First-principles data

Compound	Theory	Interfacial separation [angstrom]
La2SiO5(−101) (X1 oxyorthosilicate structure) with an Os(0001) overlayer	r2SCAN+rVV10	2.11
LiF(110) (rock salt structure) with a Cd(0001) overlayer	r2SCAN+rVV10	2.88
Ni(111) on Sr-ended SrSnO3(010) (orthorhombic perovskite structure)	r2SCAN+rVV10	2.41
HfO2(210) (polar orthorhombic hafnia structure) with a Zn(0001) overlayer	r2SCAN+rVV10	2.16